[r²SCAN] Cu1 Na1 S3 Ti1 (space group #62): calculated Kane energy E_P of the lowest direct interband transition = 0.00 eV
[r²SCAN+rVV10] Cs1 Sb1 Sn1 (space group #186): calculated Kane energy E_P of the lowest direct interband transition = 1.40 eV, calculated blueshift of the optical absorption onset from the electronic band gap = 0.28 eV